Simulation summary

thermal ALD NiSi film on a NiSi(111) substrate with mixed Ni/Si termination, dosed with Ni(allyl)Cp, then SiCl4, then H2, doses: 10 Pa for 2 s then 100 Pa for 10 s then 100 Pa for 10 s, with 5 s purges / a mean-field microkinetic model on r²SCAN+rVV10//rev-vdW-DF2 (worse than guessing on published processes) (remark: this model missed its lab check; the model has no sink for the precursor's carbon, so any that stays limits growth; no growth of NiSi, with solid C favoured; that may be false, as this functional puts deposition too far uphill) / net Ni growth per cycle (100 °C) 0.00 atoms/nm² / net Si growth per cycle (100 °C) 0.00 atoms/nm² / net Ni growth per cycle (200 °C) 0.0066 atoms/nm²
Ca-Hf co-doped h-BN-like AlN (16.7% Ca, 16.7% Hf of cation sites), constrained to be planar, epitaxially strained to the (0001) plane of the wurtzite phase at +2% biaxial strain, single Al32Ca8Hf8N48 SQS / r2SCAN (remark: not checked against measurements) / lattice constant a 3.369 Å / lattice constant c 4.556 Å
the aqueous cleavage of the Si-O bond of Si(OSiH3)(OH)F-OSiH3 (a cluster model of SiO2) by H2PO4⁻, 3 further explicit waters, etchant at 1 mol/L, associative path / LC-ωPBE-D3(BJ)/SMD//B3LYP-D4 (remark: this method missed its lab check) / Gibbs energy barrier at 25 °C (largest rise from the reactants or any minimum reached first) 35.5 kJ/mol / log10 of the Eyring rate per bond in s⁻¹ (25 °C, 1 mol/L of etchant) 6.6
clean Ti(0001), C atom (in C2H3O; bonded to O and C, and to 3 Ti of the surface) of reacted acetic acid (split into C2H3O (on Ti) and OH (on Ti)), adsorbate coverage of 0.84 per nm² / r²SCAN ΔSCF on r²SCAN+rVV10 geometries (remark: not checked against measurements; other products may be lower) / core-level C 1s binding-energy shift (relative to C bonded to 2 O and C in gaseous AcOH, after adding the adsorbate-free surface's work function) -6.34 eV / initial-state part of the C 1s shift (relative to C bonded to 2 O and C in gaseous AcOH, after adding the adsorbate-free surface's work function) -1.70 eV / final-state (screening) part of the C 1s shift (relative to C bonded to 2 O and C in gaseous AcOH, after adding the adsorbate-free surface's work function) -4.64 eV